(311) L12 TaIr<sub>3</sub> surface in Pm-3m, No. 221, film thickness 4.7 Å / hybrid DFT (HSE06) / mean density of states in a window of roughly ±0.2 eV centred on E<sub>F</sub>: 0.455 states/eV per atom
Cr-Fe-Al compound Cr<sub>2</sub>FeAl in F-43m, No. 216, (110) slab, film thickness 8.0 Å / WC (remark: doubtful) / mean density of states in a window of roughly ±0.2 eV centred on E<sub>F</sub>: 0.841 states/eV per atom / spin polarization around the Fermi energy: -38.51 % / maximum site-projected spin moment: 2.614 μB
CaPdAs2 in Cmcm / DFT (r2SCAN) / mean density of states in a window of roughly ±0.2 eV centred on E<sub>F</sub>: 0.332 states/eV per atom
Ag-Al compound Ag<sub>4</sub>Al in I4/m, No. 87, (110) slab, film thickness 13.5 Å / WC / mean density of states in a window of roughly ±0.2 eV centred on E<sub>F</sub>: 0.323 states/eV per atom
Ag-Cu compound Ag<sub>4</sub>Cu<sub>5</sub>, (001)-oriented slab, ~12 Å thick ({531} of the parent cubic lattice) / hybrid DFT (HSE06) / mean density of states in a window of roughly ±0.2 eV centred on E<sub>F</sub>: 0.235 states/eV per atom
Ru-Ni-Al compound RuNi<sub>2</sub>Al<sub>3</sub> in P4/mmm, No. 123, (101) slab, film thickness 8.4 Å / hybrid DFT (HSE06) / mean density of states in a window of roughly ±0.2 eV centred on E<sub>F</sub>: 0.312 states/eV per atom
Ti-Mo compound Ti<sub>3</sub>Mo<sub>2</sub> in R-3m, No. 166, (0001) slab, film thickness 9.1 Å / r2SCAN+SOC / mean density of states in a window of roughly ±0.2 eV centred on E<sub>F</sub>: 1.271 states/eV per atom
Zr<sub>3</sub>Ni<sub>4</sub>Si<sub>2</sub> (zirconium nickel silicide) in P-62m, No. 189, (10-10) slab, film thickness 16.3 Å / DFT-PBEsol / mean density of states in a window of roughly ±0.2 eV centred on E<sub>F</sub>: 0.955 states/eV per atom
NbNiAs (niobium nickel arsenide) in Pnma, No. 62, (100) slab, film thickness 12.5 Å / TM / mean density of states in a window of roughly ±0.2 eV centred on E<sub>F</sub>: 0.660 states/eV per atom
MgHf<sub>4</sub>N<sub>5</sub> (magnesium hafnium nitride) in I4/m, No. 87, (001) slab, film thickness 8.9 Å / DFT (r2SCAN) / mean density of states in a window of roughly ±0.2 eV centred on E<sub>F</sub>: 0.166 states/eV per atom
Sc-Ni-Ga compound ScNi<sub>3</sub>Ga<sub>2</sub> in P6<sub>3</sub>/mmc, No. 194, (10-10) slab, film thickness 10.5 Å / hybrid DFT (HSE06) / mean density of states in a window of roughly ±0.2 eV centred on E<sub>F</sub>: 0.428 states/eV per atom
YPd2Zn4 in P42/mnm, (100) surface, 7.3 Å film / DFT (LDA) (remark: doubtful) / mean density of states in a window of roughly ±0.2 eV centred on E<sub>F</sub>: 0.600 states/eV per atom
Ti-Pt compound TiPt<sub>8</sub>, (100)-oriented slab, about 8 Å thick, with nickel in place of the outermost platinum / DFT (r2SCAN) / mean density of states in a window of roughly ±0.2 eV centred on E<sub>F</sub>: 0.693 states/eV per atom / spin polarization around the Fermi energy: -9.26 % / maximum site-projected spin moment: 1.141 μB
rock-salt neptunium monoantimonide / HSE03 / mean density of states in a window of roughly ±0.2 eV centred on E<sub>F</sub>: 1.066 states/eV per atom / spin polarization around the Fermi energy: 84.23 % / maximum site-projected spin moment: 3.564 μB; vs experiment: ordered moment = 2.5 μB (NaCl type, for Np)
Fe-Ir-Pd compound FeIr<sub>2</sub>Pd in R-3m, No. 166, (11-20) slab, film thickness 8.1 Å / DFT (r2SCAN) / mean density of states in a window of roughly ±0.2 eV centred on E<sub>F</sub>: 1.065 states/eV per atom / spin polarization around the Fermi energy: 1.94 % / maximum site-projected spin moment: 3.220 μB
V<sub>2</sub>IrC (vanadium iridium carbide) in P6<sub>3</sub>/mmc, No. 194 / r2SCAN+SOC / mean density of states in a window of roughly ±0.2 eV centred on E<sub>F</sub>: 0.578 states/eV per atom
Sc-Co-Cu compound Sc<sub>5</sub>Co<sub>4</sub>Cu in P4/mmm, No. 123, (110) slab, film thickness 6.5 Å / DFT (r2SCAN) / mean density of states in a window of roughly ±0.2 eV centred on E<sub>F</sub>: 0.893 states/eV per atom
Ta-W compound Ta<sub>5</sub>W in Cmmm, No. 65, (010) slab, film thickness 6.9 Å / BEEF-vdW / mean density of states in a window of roughly ±0.2 eV centred on E<sub>F</sub>: 1.249 states/eV per atom
Nb-Ru-Al compound Nb<sub>3</sub>Ru<sub>4</sub>Al in P4/mmm, No. 123, (110) slab, film thickness 10.8 Å / r2SCAN+SOC / mean density of states in a window of roughly ±0.2 eV centred on E<sub>F</sub>: 0.633 states/eV per atom
Ti<sub>4</sub>CoGe<sub>3</sub> (titanium cobalt germanide) in I4/mcm, No. 140, (101) slab, film thickness 4.4 Å / DFT-PBEsol / mean density of states in a window of roughly ±0.2 eV centred on E<sub>F</sub>: 0.982 states/eV per atom
Fe-Zn compound Fe<sub>4</sub>Zn<sub>3</sub>, (001)-oriented slab, around 10 Å thick, {100} surface in the parent cubic setting, substitutional Ag on the outermost Zn sites / WC / mean density of states in a window of roughly ±0.2 eV centred on E<sub>F</sub>: 0.854 states/eV per atom / spin polarization around the Fermi energy: -32.46 % / maximum site-projected spin moment: 2.505 μB
Co-Pt-Ni compound CoPtNi<sub>2</sub> in P4mm, No. 99 / DFT (r2SCAN) / mean density of states in a window of roughly ±0.2 eV centred on E<sub>F</sub>: 1.082 states/eV per atom / mean carrier speed at the Fermi energy: 3.271 10⁵ m/s / spin polarization around the Fermi energy: -70.34 % / maximum site-projected spin moment: 1.985 μB
(010) Ba<sub>6</sub>PN<sub>2</sub> surface in C2/m, No. 12, film thickness 4.1 Å / DFT (r2SCAN) / mean density of states in a window of roughly ±0.2 eV centred on E<sub>F</sub>: 0.495 states/eV per atom
Fe<sub>5</sub>Al<sub>4</sub>Si (iron aluminum silicide) in P4/mmm, No. 123 / DFT-PBEsol / mean density of states in a window of roughly ±0.2 eV centred on E<sub>F</sub>: 1.014 states/eV per atom / spin polarization around the Fermi energy: -56.25 % / maximum site-projected spin moment: 0.765 μB
Ni<sub>4</sub>ZnO<sub>5</sub> (nickel zinc oxide), (001)-oriented slab, ~7 Å thick ({110} of the parent cubic lattice) / TM (remark: not the ground state) / mean density of states in a window of roughly ±0.2 eV centred on E<sub>F</sub>: 0.461 states/eV per atom / spin polarization around the Fermi energy: -18.06 % / maximum site-projected spin moment: 1.416 μB
GeSbTe<sub>3</sub> in P2<sub>1</sub>/m, No. 11, free-standing 2D crystal, 1-layer / SOGGA / mean density of states in a window of roughly ±0.2 eV centred on E<sub>F</sub>: 0.536 states/eV per atom
Pt<sub>2</sub>GaSi (platinum gallium silicide) in P2<sub>1</sub>/m, No. 11, (001) slab, film thickness 18.7 Å / WC / mean density of states in a window of roughly ±0.2 eV centred on E<sub>F</sub>: 0.309 states/eV per atom
Pt-Ag-Bi compound PtAgBi<sub>2</sub> in P-3m1, No. 164 / hybrid DFT (HSE06) / mean density of states in a window of roughly ±0.2 eV centred on E<sub>F</sub>: 0.299 states/eV per atom / mean carrier speed at the Fermi energy: 8.972 10⁵ m/s
Ba-La compound Ba<sub>8</sub>La in I4/mmm, No. 139, (100) slab, film thickness 12.6 Å / DFT-PBEsol / mean density of states in a window of roughly ±0.2 eV centred on E<sub>F</sub>: 2.070 states/eV per atom
Au-Ag-Cu-In compound AuAgCuIn<sub>3</sub> in C2/m, No. 12, (110) slab, film thickness 4.7 Å / r2SCAN+SOC (remark: doubtful) / mean density of states in a window of roughly ±0.2 eV centred on E<sub>F</sub>: 0.404 states/eV per atom
(10-10) hexagonal palladium monotelluride surface, film thickness 7.2 Å / hybrid DFT (HSE06) / mean density of states in a window of roughly ±0.2 eV centred on E<sub>F</sub>: 0.304 states/eV per atom
Ti-In compound Ti<sub>3</sub>In<sub>2</sub>, (10-11)-oriented slab, around 8 Å thick, {411} surface in the parent cubic setting, substitutional Tl on the outermost In sites / DFT (LDA) / mean density of states in a window of roughly ±0.2 eV centred on E<sub>F</sub>: 1.427 states/eV per atom / spin polarization around the Fermi energy: -11.62 % / maximum site-projected spin moment: 0.829 μB